Computed values

At the BSE on r2SCAN level, (HF)3(NF3) (R3) shows a linear dichroism of the N K edge of 11.937 Mb and a depth of the N K edge's first peak under the conduction band by the Bethe-Salpeter equation of 9.5 eV.